r2SCAN run on tetragonal WO3 [P4/ncc], +1.5% uniaxial strain along [001] (remark: doubtful) finished: hole mass (harmonic mean over directions) = 1.823 m_e
r²SCAN+rVV10 run on MgSn2Cl6 [C2/m] finished: hole mass (harmonic mean over directions) = 1.845 m_e, shear modulus (Hill average) = 7.66 GPa, Young's modulus (Hill average) = 20.27 GPa, Poisson's ratio (Hill average) = 0.323
r2SCAN run on KHBr2 [I4/mcm], +4.5% shear strain between [001] and [100] finished: hole mass (harmonic mean over directions) = 1.072 m_e, energy relative to the unstrained cell = 1.004 meV/atom, shear stress = 0.259 GPa
PBEsol run on Cd5Mg2Se7 [R3m] finished: hole mass (harmonic mean over directions) = 0.274 m_e
rev-vdW-DF2 run on Mo2VReS8 [Imm2], under biaxial strain of +2.4% in the (010) plane, other dimensions fixed (remark: doubtful: the gap is so narrow that the bands may be inverted) finished: hole mass (harmonic mean over directions) = 0.793 m_e
r²SCAN+rVV10 run on PbHg2S2Se [C2] finished: hole mass (harmonic mean over directions) = 0.674 m_e
PBEsol run on Cs2PbTe2 [Ibam], under biaxial strain of -2.4% in the (001) plane (remark: doubtful) finished: hole mass (harmonic mean over directions) = 0.835 m_e
PBEsol run on AuInGeSe4 [I-4], in the unit cell of AgInGeSe4 finished: hole mass (harmonic mean over directions) = 0.133 m_e